EAM (force field) run on Zr3Ti2Al3 [C2] finished: V/N = 20.0 Å³/atom
HSE06 run on PtAuGa2 [Pmc21] finished: V/N = 16.8 Å³/atom
PET-OMat-S (machine-learned potential) run on V₄MnMo₃ [Im3̄m, #229] finished: V/N = 13.9 Å³/atom
mBEEF run on ZrNbFe₂P₂ [Pmn2₁, #31] finished: V/N = 13.0 Å³/atom
r2SCAN run on Ir₅Rh₄ [Immm, #71] finished: V/N = 14.0 Å³/atom
r2SCAN run on CsLi₃Nb₄S₁₂ [Im3̄, #204] finished: V/N = 20.0 Å³/atom
r2SCAN run on Sc₂IrAl [P4/mmm, #123] finished: V/N = 17.9 Å³/atom
r2SCAN+rVV10 run on Zr₂Ag₂InSn₃ [Fmmm, #69] finished: V/N = 20.9 Å³/atom